Simulation summary

Q: What does DFT (r2SCAN) give for Ca3La2Ge3O12 in #230?
A: The net magnetic moment μ is 0.00 μB/atom.

Task: estimate the DFT (r2SCAN) result for the (011) face of orthorhombic perovskite PbRuO3 in #62.
Answer: workfunction 4.13 eV

Task: estimate the DFT (r2SCAN) result for ordered Mg0.4Cd0.2Zn0.4Se in #5.
Answer: formation energy from the elements -1.07 eV/atom

Q: What does hybrid DFT (HSE06) give for stannite copper zinc silicon sulfide?
A: The calculated energy band gap is 2.53 eV.
When Cu2ZnSiS4 (α, orthorhombic) is measured, the band gap is 3.25 eV.